DFT results

Formula, Space group, System, Theory, Result
CaFe2O4-type CaGa₂O₄, -, "gap: HSE06, wavelength: 589, thickness: 500", "r2SCAN with independent particles and HSE06's gap, at 589 nm", refractive index n at 589 nm (below the direct band gap) 1.934; optical birefringence at λ = 589 nm (provided ħω is below the direct bandgap) 0.026
TeSe, P1, -, perturbation theory (r2SCAN), electronic relative permittivity ε_el provided to AMSET 18.4
Al₂CFe₆, "P4/mmm, #123", -, DFT-r2SCAN, redness minus yellowness (a* − b*) -5.5
GaSb₃SnZn, "Imm2, #44", -, "r2SCAN+rVV10, with independent particles", Im(ñ) of the film at 193 nm 2.20; thin-film refractive index (n) at λ = 193 nm 0.89
ordered Sn₀.₅Ge₀.₅O₂, "Cmmm, #65", -, "r2SCAN+rVV10, without spin-orbit coupling, over all directions", average electron effective mass 0.23 m_0
BGe₃Nb₅, "P6₃/mcm, #193", (213̄0)-oriented surface, DFT-r2SCAN, surface energy σ 2.13 J/m²
GaIn₂, "I4/mcm, #140", -, DFT-r2SCAN, "relative width of the superconducting gap distribution on the Fermi surface in r2SCAN, with any spin-orbit coupling correction 20 %; defect-free London length λ_L calculated with r2SCAN, including the spin-orbit correction if any 36 nm; ξ_clean (r²SCAN, incl. spin-orbit coupling correction, if any) 102 nm; electron–phonon coupling constant times mean square phonon energy (r2SCAN, including any spin–orbit correction) 80 meV²; ω_ln 4.7 meV"
AsInSe, "Pnma, #62", -, DFT-HSE06, calculated energy gap 1.20 eV